Simulation summary

We ran LAK + Landauer transport on Ag in fcc Cu (at the Σ3 (111)[1-10] coherent twin STGB) (taking the place of copper atoms, 6.02 solute atoms per square nanometre) (remark: the same calculation in r2SCAN missed its lab check on pure metals' clean boundaries; the solute hardly binds there; the solute's site lies off the boundary plane; may not be converged) and found that its additional specific resistance due to the solute is 0.0626 fΩ m², its RA product is 0.0883 fΩ m², its mean probability of electron backscattering at the interface is 8.96 % and its Landauer conductance divided by cross-sectional area is 1.015 ×10¹⁵ S/m².

We ran PBEsol + Landauer transport on interstitial S impurity at the asymmetric Σ75 grain boundary (3 -4 0)/(2 -11 10) of bcc Mo, misorientation angle 52.2° (rank 3 among 93 sites, lowest MLIP energy first, solute density 0.67 nm⁻²) (remark: the same calculation in r2SCAN missed its lab check on pure metals' clean boundaries) and found that its additional specific resistance due to the solute is 0.037 fΩ m², its RA product is 0.944 fΩ m², its average electron reflection coefficient, incident from the (3 -4 0) grain is 53.8 %, its average electron reflection coefficient, incident from the (2 -11 10) grain is 53.1 % and its Landauer conductance divided by cross-sectional area is 0.5662 ×10¹⁵ S/m².

We ran LAK + Landauer transport on F at an asymmetric GB (misorientation angle 70°, planes (10 -6 -4 1)/(8 -6 -2 -9)) in Ru (hcp) (lowest arrangement found, 3.97 solute atoms per nm²) (remark: the same calculation in r2SCAN missed its lab check on pure metals' clean boundaries; the solute changed the boundary's structure; a lower structure may exist) and found that its additional specific resistance due to the solute is 0.167 fΩ m², its RA product is 0.932 fΩ m², its average electron reflection coefficient, incident from the (10 -6 -4 1) grain is 57.0 %, its average electron reflection coefficient, incident from the (8 -6 -2 -9) grain is 62.1 % and its Landauer conductance divided by cross-sectional area is 0.6390 ×10¹⁵ S/m².